DFT results

Crystal  Case  Theory  Remark  Result
AlN(10-10), outermost Al atoms each bonded to one NH<sub>2</sub>, outermost N atoms each bonded to one H  reaction N-H* + SiMe3(NMe2) → N-SiMe3* + HNMe2 (first ligand exchange), 0.93 nm² cell  rev-vdW-DF2//r²SCAN+rVV10  not checked against measurements  adsorption energy before reaction, E(adsorbed) − E(separated) -0.50 eV; energy of the separated products relative to the separated reactants -0.14 eV; reaction energy ΔE, separated reactants → adsorbed products (before desorption) -0.50 eV; desorption energy of the gas-phase product 0.36 eV
α-AlF<sub>3</sub>(01-12) with one extra AlF<sub>3</sub> formula unit  ligand transfer F* + SiCl4 → Cl* + SiFCl3, which hands Cl to the added Al atom (originally bonded to 5 F), 1.92 nm² cell  ωB97M-V//r²SCAN+rVV10  not checked against measurements  E<sub>ads</sub> of the reactant prior to reaction (more negative = stronger binding) -0.70 eV; reaction energy before product desorption, relative to the separated reactants -0.45 eV; reaction energy from the separated reactants to the separated products, in the surface's lowest form found -0.24 eV